First-principles data

AlP (F-43m) with Ge on 3.12% of the Al sites (7.6×10²⁰ cm⁻³), periodic array of neutral dopants, at the undoped r2SCAN lattice, no spin-orbit coupling; TASK on r2SCAN geometries (remark: not checked against measurements; dopant states pin the Fermi level, so the carrier count is an estimate); mean energy of the majority-spin Ge s level in the conduction band (above the valence band edge) 2.53 eV; bottom of the majority-spin Ge s level in the conduction band (above the valence band edge) 2.34 eV; top of the majority-spin Ge s level in the conduction band (above the valence band edge) 2.60 eV; filling of the majority-spin Ge s level in the conduction band 77 %; share on Ge of the majority-spin Ge s level in the conduction band 31 %